Simulation summary

amorphous InGaZnO4 of low density (5.24 g/cm³), O atom (bonded to 1 Ga and 2 Zn; 3.15 Å from the defect) at interstitial H (charge -1; as a hydroxyl; nearest metals Zn at 2.4 Å, Zn at 2.5 Å, Zn at 2.6 Å, In at 3.1 Å and Ga at 3.3 Å)
functional: r²SCAN
remark: not checked against measurements; a learned potential made the glass; metals trap two of the electrons, and in HSE06 such forms are almost never as stable as charge +1; includes a lasting rearrangement of the glass; without the cell's charged background, about 0.2 eV higher per unit of positive charge; with the core hole its sign may differ
initial-state O 1s binding-energy shift (relative to its element's mean in the defect-free film): -0.17 eV
initial-state O 1s binding-energy shift (relative to the same atom without the defect): 0.33 eV